Simulation summary

At the r2SCAN level, orthorhombic ZrNbB2 (Amm2, No. 38) shows a resistivity × MFP, worst axis of 24.1 ×10⁻¹⁶ Ω m².

According to r²SCAN+rVV10, rhombohedral K3Tl3CdI8 (R-3m, No. 166) has an E_hull of 44 meV atom⁻¹, a cohesion energy of 2.59 eV per atom, a density of 4.64 g/cm^3 and a SOC-corrected formation energy of -1.030 eV per atom.

At the r2SCAN level, hexagonal LaFe3Ga2 (P6/mmm, No. 191) shows a La 5d partial density of states at the Fermi level per eV per La atom of 0.59, a La 4f partial density of states at the Fermi level per eV per La atom of 0.084, a Fe 3d partial density of states at the Fermi level per eV per Fe atom of 0.83, a Ga 4s partial density of states at the Fermi level per eV per Ga atom of 0.023 and a Ga 4p partial density of states at the Fermi level per eV per Ga atom of 0.25.

At the r²SCAN+rVV10 shifted to the HSE06 gap level, trigonal LaCuSe2 (P3m1, No. 156) shows a RI (long-wavelength limit) of 2.78, a high-frequency dielectric constant ε∞ of 7.72, an index of refraction n for 589 nm light of 3.14, a long-wavelength Δn of 0.010, a birefringence at 589 nm of 0.002 and a threshold energy for direct absorption of 1 per micrometer of 2.53 eV.

According to r²SCAN+rVV10, monoclinic Ba3Au2Sb2 (C2/m, No. 12) has a wavelength of the dip in reflectivity of 690 nm and a reflectance at the local minimum of the reflection spectrum of 30 %.

At the r²SCAN+rVV10 level, MgSc6Te8 (Fm-3m) shows a mean Mg Bader volume of 6.5 Å³, a mean Sc Bader volume of 12.3 Å³ and a mean Te Bader volume of 39.9 Å³.

According to r2SCAN, cubic BaCoIn3 (Pm-3m, No. 221) has a logarithmic volume derivative of the magnetic moment of 2.97 and a bulk modulus of elasticity of 53.6 GPa.

According to r2SCAN, Hf5Rh6Pd (Immm) has a volume-normalised absorption cross-section of a small spherical particle in water over 400–700 nm of 13 μm²/μm³ and a volume-normalised absorption cross-section of a small spherical particle in water over 700–1350 nm of 5.6 μm²/μm³.

According to r2SCAN, tetragonal Ba8La (I4/mmm, No. 139) has a total magnetic moment per atom of 0.1 μB/atom.

At the r2SCAN level, monoclinic Ca4Mg3Zn2 (C2/m, No. 12) shows a 11 component of the elastic stiffness tensor in Voigt notation of 33.5 GPa, a 12 component of the elastic stiffness tensor in Voigt notation of 28.7 GPa, a 13 component of the elastic stiffness tensor in Voigt notation of 15.7 GPa, a 22 component of the elastic stiffness tensor in Voigt notation of 34.9 GPa, a 23 component of the elastic stiffness tensor in Voigt notation of 25.5 GPa and a 33 component of the elastic stiffness tensor in Voigt notation of 36.6 GPa.

According to r²SCAN+rVV10, Cd4TeSeS2 (I-42m) has a bulk modulus B0 of 55 GPa.

According to r²SCAN + spin-orbit coupling, orthorhombic PbYCuO3 (Cmcm, No. 63) has a spin-splitting energy ΔE (VB) of 0.00 meV, a spin-splitting coefficient αVB of 0.00 eV Å, a CB spin splitting of 0.00 meV and a coefficient α of the linear-in-k spin splitting in the conduction band of 0.00 eV Å.